First-principles data

Formula & System & Theory & Remark & ²⁷Al Fermi contact coupling A$_{iso}$ [MHz] & ²⁷Al dipolar hyperfine coupling b (A$_{∥}$ = a$_{iso}$ + 2b) [MHz] \\
\hline
w-AlN & Zn$_\text{Al}$-Zr$_\text{Al}$ pair, charge -1, spin 1/2, about Cs symmetry, nucleus: Al with 4 N at 1.82 to 1.90 Å, 3.14 Å from the atom with the most spin, mean of 2 alike & DD-PBE0 on HSE06 geometries & the isotropic part lacks core polarization & 4.01 & 0.94 \\